Calculated properties

Within strained cells' stresses (r2SCAN), Y4In4O11 (P1) is found to have a longitudinal modulus, as AMSET was given it of 217 GPa.
Within r2SCAN+rVV10 with the gap of HSE06, with independent particles, orthorhombic In₄SnTe₇ (#31) is found to have a highest principal long-wave refractive index of 2.96 and an energy of the single oscillator that stands for its dispersion of 3.8 eV.
tetragonal La₂ZnO₄ (#138) (temperature: 900, bands: hse06, carriers: electrons, doping: 19) was studied in strained cells' levels (r2SCAN, without spin-orbit coupling), where its electrons' deformation potential equals 2.5 eV.
Within HSE06, on the structure from r2SCAN, tetragonal HfGeO₄ (hafnium germanate) (#88) is found to have an electronic permittivity in HSE06 of 4.12.
fluorite-type nickel disilicide was studied in DFT-r2SCAN, where its least Grüneisen parameter of a zone-centre line above 50 cm⁻¹ equals 2.09, its highest zone-centre line's Grüneisen parameter equals 2.14, its highest zone-centre line's slope with pressure equals 4.33 cm⁻¹ per GPa, its highest vibration at Γ, without the longitudinal shift equals 329 cm⁻¹, its highest Raman-active line's slope with pressure equals 4.33 cm⁻¹ per GPa and its bulk modulus under hydrostatic pressure equals 162 GPa.
tetragonal AcHg₂O (#129) was studied in DFT-r2SCAN, where its volume equals 24 Å³/atom.
Within DFT-r2SCAN, HfFe6Ge6-type GdMn₆Ge₆ is found to have a bulk modulus of 136 GPa.
Within DFT-r2SCAN, the (110) tetragonal Sc₃Sb₂Te surface (#139) is found to have a surface energy of 0.5 J/m2.